crystal & system & method & remark & energy of a triplet state above the singlet [eV] \\
\hline
a free-standing (0001) film of 6 cation layers cut from wurtzite (P63mc) GaN & 2×2 cell, with 4 × (NH2⁻ added on the positive face and H⁺ added on the negative face) per 35 Å² cell & r²SCAN+rVV10 & not checked against measurements; unsure, as the film's gap is nearly or fully closed in r2SCAN+rVV10; rough & 1.1 \\
(0001)-cut slab of B4 (wurtzite, P63mc) ZnO with 6 cationic layers and vacuum on both sides & 2×2 cell, with 3 × (NH2⁻ added on the positive face and H⁺ added on the negative face) per 36 Å² cell & r²SCAN+rVV10 & not checked against measurements; unsure, as the film's gap is nearly or fully closed in r2SCAN+rVV10; rough & 0.7 \\